First-principles data

* Ga3GeO6 (space group #8): DFT-r2SCAN formation enthalpy -1.80 eV per atom
* Na4Li8Sn3Sb (space group #160): DFT-r2SCAN magnetic moment 0.00 μ_B/atom
* VTe2 (vanadium ditelluride) (space group #12): r2SCAN+rVV10 (remark: the magnetic order is undecided) max. atomic moment 1.56 Bohr magnetons, magnetization 0.20 T, absolute spin polarisation at the Fermi level 57 %, energy of the lowest non-ferromagnetic order relative to the ferromagnetic state 3 meV per magnetic atom
* Ba2Fe4OS5 (space group #4): DFT-r2SCAN shear modulus μ 16 GPa, elastic modulus (E) 39 GPa
* NH4K3Na3Tl3Be4InAlF22 (space group #1): r2SCAN+rVV10 V/N 12.9 Å3/atom
* Hg2BeTe3 (space group Cc): r2SCAN+rVV10 V/N 29.9 Å3/atom
* BaPbS3 (space group #62): DFT-r2SCAN calculated bandgap energy 0.17 eV
* ordered MgSe0.2S0.8 (space group #82), temperature: 300: Boltzmann equation in PET-MAD, on a structure that the potential relaxed and DFT didn't average lattice thermal conductivity at room temperature from the Boltzmann transport equation with a machine-learned potential 16.47 W/m-K, κL along the highest-κL direction (BTE, MLIP, 300 K) 16.75 W/m-K, κL along the lowest-κ direction at room temperature (MLIP, BTE) 15.93 W/m-K, lattice thermal conductivity anisotropy ratio κ_max/κ_min at room temperature (BTE, machine-learned potential) 1.05, directionally averaged lattice thermal conductivity κL of the isotopically pure crystal at room temperature from the phonon BTE with an ML potential 17.32 W/m-K, mean ratio of phonon linewidth to phonon frequency at room temperature from the Boltzmann equation with MLIP force constants 0.62 %
* Co3CrO6 (space group R3): DFT-r2SCAN calculated bandgap energy 1.06 eV
* Ag2NOF7 (space group #1): r2SCAN+rVV10 bulk modulus 17 GPa
* Sc3Al8Ge (space group #47), (113)-oriented surface: DFT-r2SCAN work function 4.28 eV
* half-Heusler ZrNiGe (space group F-43m): r2SCAN+rVV10 bulk modulus 153 GPa
* NiAu6 (space group #166): DFT-r2SCAN V/N 16.7 Å3/atom
* Ba2CaSb2 (space group #122), temperature: 300: Boltzmann equation in PET-MAD, on a structure that the potential relaxed and DFT didn't off-diagonal fraction κOD/κL at room temperature (phonon Boltzmann transport, MLFF) 42.52 %, four-phonon scattering fraction for heat-carrying phonons at room temperature (BTE, MLIP) 7.0 %, phonon mean free path at 50% cumulative lattice thermal conductivity at room temperature (BTE, machine-learning potential) 12.5 nm, BTE-calculated a-axis lattice thermal conductivity κL at room temperature using a machine learning potential (MLP) 0.47 W/m-K, phononic thermal conductivity κph parallel to the crystallographic b axis at room temperature from the BTE with a machine learning potential (MLP) 0.47 W/m-K, c-axis lattice thermal conductivity at room temperature from the Boltzmann transport equation with a machine-learned potential 0.36 W/m-K
* alpha-cristobalite SiO2 (space group P41212): DFT-r2SCAN bulk modulus 15 GPa; vs observed: bulk modulus = 11.5 GPa (α-cristobalite (cristobalite I))
* KZnAs (space group #187): DFT-HSE06 calculated bandgap energy 1.13 eV
* LiMgZr4N6 (space group #47): DFT-r2SCAN room-temperature resistivity 43.4 μΩ-cm
* Zn4Sn3O10 (space group #12): DFT-r2SCAN shear modulus μ 58 GPa, elastic modulus (E) 154 GPa
* NaAuGa2Te4 (space group #82), (101)-oriented surface: r2SCAN+rVV10 surface formation energy 0.25 J m⁻²
* Li2MnF4 (space group #91), (210)-oriented surface: r2SCAN+U surface formation energy 0.64 J m⁻²
* MgV2O3 (space group #164): r2SCAN+U V/N 9.8 Å3/atom
* Y2HfN3 (space group #71): DFT-r2SCAN lowest plasma energy Ep over electric-field directions 5.13 eV, ratio of the second-largest to the largest principal plasma energy 0.96, solar absorptance of a flat surface 41 %, daylight transmittance at a film thickness of 10 nm 94 %, −ε1/ε2 at 633 nm 1.66, reflectance at 633 nm 58 %
* phenakite-type Be2GeO4: Slack's formula on r2SCAN's elastic constants phonon thermal conductivity at room temperature (Slack model) 5.8 W/m-K
* Rb2FeTiO4 (space group #82): r2SCAN+U magnetic moment 0.00 μ_B/atom
* Ta3BC2 (space group #63), start: r²SCAN: G0W0@r2SCAN τe at 2 eV (G₀W₀) 13.2 fs, electron IMFP at 2 eV (G0W0) 7.2 nm, τh at 2 eV (G₀W₀) 11.6 fs, hole IMFP at 2 eV (G0W0) 5.1 nm, electron IMFP at 5 eV (G0W0) 1.1 nm
* CdZn2Se2Br2 (space group #115): DFT-r2SCAN formation enthalpy -0.89 eV per atom
* Ca2Mg2Cu6Zn9 (space group #166), spin-orbit: if heavy: phonons alone in r2SCAN, at 300 K ρph(300 K) 16.49 μΩ-cm, r2SCAN electron mean free path at room temperature, including any spin-orbit correction 9.5 nm
* ordered BeTe0.5Se0.5 (space group #33), (010)-oriented surface: DFT-r2SCAN surface formation energy 0.42 J m⁻²
* LiYSnTe3 (space group #44): r2SCAN+rVV10 shear modulus μ 24 GPa, elastic modulus (E) 59 GPa
* CaScAuB3C3Bi (space group #146), (0001)-oriented surface: DFT-r2SCAN surface formation energy 1.10 J m⁻²
* Co2AlGe2 (space group #156): r2SCAN+rVV10 calculated bandgap energy 0.00 eV
* ZnTi2N3 (space group #160): DFT-r2SCAN calculated bandgap energy 0.00 eV